Calculated properties

The Si_{C} defect in TaMo₃CN₃ in P3m1, No. 156 (1/4 substitution) was studied in PBEsol, where its ΔE_sub equals 2.88 eV.

Within r2SCAN, the Mo_{Ta} defect (site 2 of 3) in Ti₃Ta₃V₂C₄ in P3m1, No. 156 (1/12 substitution) is found to have a ΔE_sub of 1.31 eV.

Within vdW-DF2, the Rh_{Ge} defect in alpha-GeTe in R3m, No. 160 (1/16 substitution) (remark: doubtful: it includes the strain energy of another functional's geometry) is found to have a ΔE_sub of 1.87 eV.

Within HSE06, the Cs_{Ba} defect (6-fold site) in Ba₂TiO₄ in P2₁/c, No. 14 (1/8 substitution) is found to have a ΔE_sub of 4.81 eV.

The S_{O} defect in tetragonal CuRh₂O₄ (1/16 substitution) was studied in PBEsol (remark: doubtful), where its ΔE_sub equals 0.89 eV.

Within LDA, the P_{C} defect in W₂C in Pbcn, No. 60 (1/8 substitution) (remark: doubtful: it includes the strain energy of another functional's geometry) is found to have a ΔE_sub of 2.35 eV.

Within MS-PBEl, the Ni_{Mg} defect (11-fold site) in β′-Mg₉Si₅ (1/18 substitution) (remark: doubtful: it includes the strain energy of another functional's geometry) is found to have a ΔE_sub of 1.12 eV.

Within BEEF-vdW, the Si_{Bi} defect in LaBiAl₂O₆ in Imm2, No. 44 (1/4 substitution) is found to have a ΔE_sub of 0.00 eV.

The O_{P} defect (site 2 of 2) in Ga₄NP₂As in Cm, No. 8 (1/8 substitution) was studied in PBEsol, where its ΔE_sub equals -1.19 eV.

Within PBEsol, the Mn_{Hf} defect in Hf₂S in P6₃/mmc, No. 194 (1/16 substitution) is found to have a ΔE_sub of 1.69 eV.

Within PET-OMat-S (machine-learned potential), the Ni_{Co} defect (site 4 of 5) in Co₅Pt₇ in Cm, No. 8 (1/15 substitution) is found to have a ΔE_sub of 0.06 eV.

Within BEEF-vdW, the Te_{Ga} defect in GaSb-I (1/16 substitution) (remark: doubtful) is found to have a ΔE_sub of 1.84 eV.

The Pb_{Bi} defect in Bi-I (1/32 substitution) was studied in HSE06 (remark: doubtful: it includes the strain energy of another functional's geometry), where its ΔE_sub equals 0.33 eV.

Ge substituting for Al in Zr5AlPb2 in C2/c (1 in 4) was studied in HSE06, where its ΔE_sub equals -1.05 eV.

Within r2SCAN, the Fe_{Pd} defect in PtPd₆Ag in Fm-3m, No. 225 (1/24 substitution) (remark: doubtful: the cells may be in different spin or electronic states, so their differences needn't come from the stated change) is found to have a ΔE_sub of -0.87 eV.

Within PBEsol, the Au_{Ge} defect in Ti₅Ge₃ in P6₃/mcm, No. 193 (1/12 substitution) is found to have a ΔE_sub of 1.39 eV.

Within r2SCAN, the Co_{Fe} defect in FeB in Cmcm, No. 63 (1/12 substitution) is found to have a ΔE_sub of 0.16 eV.

Within r2SCAN, the Ga_{Si} defect (6-fold site) in ZrNi₆Si₄ in P-6m2, No. 187 (1/12 substitution) is found to have a ΔE_sub of 0.54 eV.

Within PET-OMAD-S (machine-learned potential), the P_{S} defect in Co₂AgS₄ in I4₁/amd, No. 141 (1/16 substitution) is found to have a ΔE_sub of 0.69 eV.

Within MACE-MPA-0 (machine-learned potential), I substituting for Se in Ag3NO3Se in R3c (1 in 4) is found to have a ΔE_sub of 1.98 eV.

The Ni_{Ge} defect in MnGaGe in P4/nmm, No. 129 (1/8 substitution) was studied in PET-OMat-S (machine-learned potential), where its ΔE_sub equals 0.08 eV.

The P_{Cu} defect (site 2 of 2) in kesterite Cu₂ZnGeTe₄ (1/8 substitution) was studied in r2SCAN, where its ΔE_sub equals 2.78 eV.

Within HSE06, the Pb_{Sb} defect in BaLaPd₂Sb₂ in P-3m1, No. 164 (1/8 substitution) (remark: doubtful) is found to have a ΔE_sub of 1.45 eV.

Within HSE06, the Mg_{Ba} defect (site 1 of 2) in BaTiO₃ in C222₁, No. 20 (1/6 substitution) (remark: doubtful: it includes the strain energy of another functional's geometry) is found to have a ΔE_sub of 2.16 eV.